Calculated properties

According to ωB97X-D3(BJ), the abstraction reaction Nb(CH3)3Cl2 + NH2 → Nb(CH2)(CH3)2Cl2 + NH3 in the gas phase has a r_N–H (new bond in product 2) of 1.01 Å, a Mayer bond order of the new N-H bond in the second product of 1.00 and a charge on the nitrogen centre in the second product by Hirshfeld partitioning of -0.33 e.